Calculated properties

| compound | case | theory | remark | result |
|---|---|---|---|---|
| thermal atomic layer deposition of NiSi on the Ni/Si-terminated (111) surface of NiSi by sequential exposure to Ni(acac)2, SiHCl3 and H2 | doses: 10 Pa for 2 s then 100 Pa for 10 s then 100 Pa for 10 s, with 5 s purges, acac: acetylacetonate | a mean-field microkinetic model on optB88-vdW//rev-vdW-DF2 (worse than guessing on published processes) | this model missed its lab check; growth from the precursor alone may be false; the model has no sink for the precursor's carbon, so any that stays limits growth; some by-products' volatility is assumed; saturation is unsure, as dense layers rebuild the surface; no growth of NiSi, with solid SiO2 favoured; that may be false, as this functional puts deposition too far uphill | net Ni GPC at 100 °C 0.00 atoms/nm²; net Si GPC at 100 °C 0.00 atoms/nm² |
| thermal ALD cycle for NiSi2 on the Si-terminated (111) face of NiSi2 (first half-cycle Ni(Me-amd)2, second half-cycle SiH3Cl) | doses: 10 Pa for 2 s then 100 Pa for 10 s, with 5 s purges, Me-amd: N,N'-dimethylacetamidinate | a mean-field microkinetic model on optB88-vdW//rev-vdW-DF2 (worse than guessing on published processes) | this model missed its lab check; growth from the precursor alone may be false; the precursor already loosens a ligand as it lands; the model has no sink for the precursor's carbon, so any that stays limits growth; saturation is unsure, as dense layers rebuild the surface; self-limited growth, off the film's composition, with solid Si3N4 favoured | net Ni GPC at 200 °C 1.1 atoms/nm²; net Si GPC at 200 °C 0.72 atoms/nm² |
| Ni2Si thermal ALD (Ni(CH2CHCH2)2 → SiH4) on Ni-terminated delta-Ni2Si(100) (b < a < c) | doses: 10 Pa for 2 s then 100 Pa for 10 s, with 5 s purges | a mean-field microkinetic model on optB88-vdW//rev-vdW-DF2 (worse than guessing on published processes) | this model missed its lab check; growth from the precursor alone may be false; the precursor already loosens a ligand as it lands; the model has no sink for the precursor's carbon, so any that stays limits growth; saturation is unsure, as dense layers rebuild the surface; self-limited growth, off the film's composition, with solid C favoured; growth that counts as self-limited may still rise with the dose | net Ni GPC at 200 °C 14 atoms/nm²; net Si GPC at 200 °C 28 atoms/nm² |